rock-salt SmTe (Fm-3m), 4f electrons in the valence by r2SCAN0 -> Debye temperature (Θ_D) 195 K; vs experiment: Debye temperature 151 K (NaCl type, 298 K, diffraction, X-ray Debye-Waller factors)
zinc-blende AlP (F-43m) by revTPSS -> K_0 86 GPa; vs experiment: bulk modulus 95 GPa
γ-CuBr (F-43m) by r2SCANh -> calculated VBM–CBM gap 1.79 eV; vs experiment: band gap 3.08 eV (direct)
Eu3In2P4 (Pnnm, orthorhombic) by optB88-vdW -> site-resolved spin magnetic moment of Eu 6.74 Bohr magnetons